First-principles data

With r2SCAN molecular dynamics, we obtain for a knocked-on nitrogen atom in Si3N4 (β-Si3N4, PKA off the threefold axes and bonded to 3 Si, 182-atom supercell, 0 K, recoil direction [-0.28 -0.4 0.68 1], 27° from the direction to a bonded neighbor, impact parameter 0.5 Å with the N atom 2.8 Å ahead, single trajectory, PKA energy 27.1 eV) a number of vacant N sites left of 1, a number of vacant Si sites left of 0.00, a number of atoms left out of place (interstitial, shifted or on another element's site) of 3, a number of atoms that took a like atom's site of 0.00 and a final distance of the struck atom from its site of 4.8 Å.